r2SCAN+rVV10 run on Si0.5Ge0.5(100)-(2×1):Cl with one Cl per dimer atom, Al atom (in C4H10Al; bonded to 2 C, and to Cl of the surface) of reacted AlEt3 (split into C4H10AlCl (with Cl from the slab, with no bond to the surface) and C2H5 (on Si)), coverage 0.82 per nm² (remark: one random arrangement of the alloy; other products may be lower) finished: bond length Al-C = 1.96 Å, bond length Al-Cl (to the surface) = 2.14 Å, height above the adsorbate-free surface's top heavy atom = 2.3 Å
r2SCAN+rVV10 run on clean Pt(111) surface, Al atom (in C2H5Al; bonded to C, and to 3 Pt of the surface) of reacted AlEt3 (split into C2H5Al (on Pt) and 2 × C2H5 (on Pt)), coverage 0.94 per nm² (remark: other products may be lower) finished: bond length Al-C = 1.96 Å, shortest bond length Al-Pt (to the surface) = 2.41 Å, longest bond length Al-Pt (to the surface) = 2.45 Å, height above the adsorbate-free surface's top heavy atom = 1.8 Å